First-principles data

PBEsol ΔSCF on r2SCAN+rVV10 geometries predicts that a C atom (in C2H5; bonded to 3 H and C) of reacted C2H4 (turned into C2H5 (with H from the slab, on Si)) on H/Si(110) (1 ML, one H on each top Si) (surface coverage 0.80 nm⁻²) (remark: not checked against measurements; other products may be lower) has a ΔBE(C 1s) vs. C bonded to 2 H and C in C2H4(g) of -1.51 eV.